Simulation summary

WBO₃ (space group C2/c) by r²SCAN → ΔEf -2.10 eV atom⁻¹